DFT (r2SCAN) run on orthorhombic Cu₃AsSe₂S₂ (Fmm2, no. 42) finished: S-site Vzz = 17.3 ×10²¹ V/m², asymmetry parameter of the electric field gradient at S = 0.00, absolute value of eQV_zz/h at the sulfur nucleus = 29.1 MHz, highest-frequency S NQR line = 14.5 MHz
DFT (r2SCAN) run on orthorhombic Mg₂InNbN₄ (Pmn2₁, no. 31) finished: VB1–VB2 splitting = 0.00 eV
DFT (r2SCAN) run on hexagonal CaLaPt₄In₂ (P6̄m2, no. 187) finished: Ca-site Vzz = -1.78 ×10²¹ V/m², asymmetry parameter of the electric field gradient at Ca = 0.00, absolute value of eQV_zz/h at the calcium nucleus = 1.75 MHz, highest-frequency Ca NQR line = 0.375 MHz, La-site Vzz = -7.01 ×10²¹ V/m², asymmetry parameter of the electric field gradient at La = 0.00
DFT (r2SCAN) run on orthorhombic FeNiPt (Amm2, no. 38) finished: shear modulus of elasticity = 78.6 GPa, tensile modulus = 210 GPa, Poisson's ratio σ = 0.34, density = 13.4 g/cm3, bulk modulus of elasticity = 212 GPa, elastic anisotropy (universal index) = 0.75